Hf(MeCp)2Me(OMe) adsorbed on dried amorphous SiO2, with strained, exposed Si and 1.4 free OH per nm², coverage 0.69 per nm², intact by r²SCAN+rVV10 (remark: this method missed its lab check; one small patch, and a learned potential made the glass; the surface is metastable, as it has a lower form) => E_slab+ads − E_slab − E_ads,free -2.16 eV